DFT results

According to RPBE-D3//r2SCAN+rVV10, SiMe2Cl2 adsorbed on amorphous Al2O3 with 7.2 OH per nm² (coverage 0.90 per nm², reacted: split into SiC2H6Cl (on O) and Cl (unbound), 1 Si-Cl bond opened) (remark: not checked against measurements; one small patch, and a learned potential made the glass; the surface is metastable, as it has a lower form; other products may be lower) has a reactive adsorption energy from the gas (negative if exothermic) of -1.35 eV.
According to LDA on r2SCAN+rVV10 geometries, Y in place of Hf paired with a vacancy of O at the 180° domain wall on (010) in polar orthorhombic (Pca21) HfO2 (with the tetragonal pattern reversed and the polar layers in register, which is locally Pbca, charge +1, defect at (0, 0, 0) and (0.25, -0.25, 0.25) of the non-polar parent's cell, 3-fold O site, one defect per 53 Å² of wall, wall moving with oxygen crossing the cation plane) (remark: not checked against measurements; uncorrected for its images' field, which can attract the wall) has a barrier for the wall to step through the defect (easier direction) of 0.883 eV, a barrier for the wall to step through the defect (harder direction) of 0.984 eV, a highest overall climb for the wall to pass the defect (easier direction) of 0.957 eV and a highest overall climb for the wall to pass the defect (harder direction) of 0.984 eV.
At the r2SCAN on r2SCAN+rVV10 geometries level, a surface Si atom (bonded to 3 O, and to Cl of the adsorbate; 1.5 Å below the adsorbate-free surface's top heavy atom) beside reacted BCl3 (split into BCl2 (on O) and Cl (on Si)) on surface of dried amorphous SiO2, with exposed Si atoms under strain and 1.4 free OH per square nanometre (coverage 0.69 per nm²) (remark: one small patch, and a learned potential made the glass; the surface is metastable, as it has a lower form; other products may be lower) shows a Bader charge of Si (ground state) of 3.17 e and a Bader charge of Si (with the core hole, counting its charge) of 3.25 e.
According to HSE06-D3(BJ)//r2SCAN+rVV10, the reaction SiMe3(NMe2) → SiMe3* + NMe2* (dissociative adsorption) on bare InAs(110) facet (1.57 nm² cell) (remark: r2SCAN+rVV10 missed its lab check on barriers) has an activation barrier (from the adsorbed state) of 1.56 eV, a transition-state energy (relative to the separated reactants) of 0.33 eV, a reverse barrier of 0.92 eV and an overall barrier (largest rise from any state to a later one) of 1.56 eV.